DFT results

HfSiO4 (I4_1/amd), interstitial fluorine atom by r2SCAN with HSE06 band edges (remark: further charges may be stable) => ZPL position for electron capture by a center of charge 0 4.89 eV, E_rel (e⁻ capture at q = 0) 1.96 eV, mean energy of the phonons coupled to electron capture by a center of charge 0 74 meV, S (Huang–Rhys, lower bound) for e⁻ capture at q = 0 26.4, classical barrier height E_b for radiationless electron capture at defect charge 0 1.09 eV, E_em (radiative e⁻ capture, initial charge 0) 2.93 eV
Ba2PtZrO6 (Fm-3m), nitrogen substituting for oxygen by r2SCAN with HSE06 band edges => ZPL for capture of a valence-band hole (initial charge state -1) 1.71 eV, Franck–Condon relaxation energy on hole trapping by the -1 charge state 0.64 eV, ⟨ħω⟩ (h⁺ capture, initial q = -1) 56 meV, lower bound to the Huang-Rhys S factor for hole capture at a centre in charge state -1 11.5, classical hole capture barrier from the configuration coordinate diagram (initial charge -1) 0.44 eV, peak photon energy emitted if hole capture by the -1 charge state is radiative 1.07 eV